[r²SCAN with HSE06 band edges] ErSi/Si(001) metal-semiconductor junction (remark: this method failed its lab check; 4f levels left out): ΦBn = 0.43 eV, ΦBp = 0.69 eV [experiment: ErSi on Si: Schottky barrier for electrons = 0.28 eV (film, to inversion layer on p-type Si), Schottky barrier for holes = 0.84 eV (p-type substrate)]